Computed values

Q: What does DFT (PBEsol) give for RbClF₆ (R3̄m)?
A: The bulk modulus K is 14 GPa.

Q: What does MS2 give for HfWMn₄ (F4̄3m)?
A: The volume per atom is 12.6 Å³ per atom.